Si(001)-(2×1):H with rebonded SB steps, reaction AsH3(g) + H* → AsH2* + H2(g) (exchange with a surface group; the two bonds swap partners) at a surface Si atom that is rebonded to a step, 4.73 nm² cell by ωB97M-V//r2SCAN+rVV10 (remark: not checked against measurements) => adsorption energy prior to reaction, negative for binding -0.33 eV, energy change on going from the separated reactants to the separated products -0.34 eV, reaction energy ΔE, separated reactants → adsorbed products (before desorption) -0.42 eV, energy required to desorb the gaseous product 0.07 eV